bare Cu(111) slab, reaction [C6H6N]* + Hf(MeCp)2Me2 → Me* + [C6H6N]Hf(MeCp)2Me (Hf(MeCp)2Me2 = dimethylbis(methylcyclopentadienyl)hafnium) at a full inhibitor layer of aniline (bound by aniline → C6H6N* + ½ H2; 5.4 per nm²), lateral cell area: 1.48 nm² by r2SCAN+rVV10 (remark: not checked against measurements; a surface atom is drawn up, over an unknown barrier; the separated products may be too high) => reaction energy between isolated reactants and isolated products 2.35 eV
amorphous SiO₂ surface bearing 4.1 OH groups per nm², reaction RuCpEt(CO)2 → Ru(C5H5)Et(CO)* + CO (RuCpEt(CO)2 = dicarbonyl(cyclopentadienyl)(ethyl)ruthenium) at a full inhibitor layer of acetic acid (bound by AcOH + OH* → C2H3O2* + H2O; 3.4 per nm²), lateral cell area: 1.45 nm² by optB88-vdW//r2SCAN+rVV10 (remark: not checked against measurements; one patch of a glass that a learned potential made; the slab has a lower form) => adsorbed-product state energy with respect to the isolated reactants 1.14 eV
surface-hydroxylated (1̄11)-oriented monoclinic HfO₂ carrying 2.3 terminally bound and 2.3 bridged OH per nm², reaction O-H* + MoO2Cl2 → O-MoO2Cl* + HCl at a full inhibitor layer of (dimethylamino)trimethylsilane (bound by SiMe3(NMe2) + H* → SiC3H9* + C2H7N; 3.1 per nm²), less one molecule per cell,, lateral cell area: 1.31 nm² by rev-vdW-DF2//r2SCAN+rVV10 (remark: not checked against measurements; the reference layer relaxed to a lower form) => adsorbed-product state energy with respect to the isolated reactants -0.81 eV, reaction energy between isolated reactants and isolated products -0.57 eV
clean (100)-oriented TiN surface, reaction Y(MeCp)3 → C18H20Y* + H* (by C-H scission, with the H going to the surface's N; Y(MeCp)3 = tris(methylcyclopentadienyl)yttrium), lateral cell area: 1.16 nm² by r2SCAN+rVV10 (remark: not checked against measurements) => adsorbed-product state energy with respect to the isolated reactants -0.34 eV